Calculated properties

| crystal | space group | case | functional | remark | result |
|---|---|---|---|---|---|
| PtTe (platinum telluride) | R-3m, rhombohedral | substitutional Be on the Pt site, site fraction 1/14 | TM | doubtful: it includes the strain energy of another functional's geometry | energy of substitution 1.18 eV |
| Mg-Rh-Ga compound Mg3RhGa2 | Immm, orthorhombic | (0 1 0) surface, 8.8-Å-thick slab | BEEF-vdW | - | DOS within ~0.2 eV of E_F 0.445 states/eV per atom |
| BaGdO2 | R-3m | (11-20) surface, 3.5 Å film | DFT (r2SCAN) | - | net spin moment 1.99 μ_B/atom |
| Zn2GeSi2O8 | C2/m, monoclinic | substitutional Sb on the Si site, 10% Sb doping | DFT-PBEsol | - | total spin magnetic moment of the cell 1 μ_B; highest spin magnetic moment among all atomic sites 0.199 μ_B |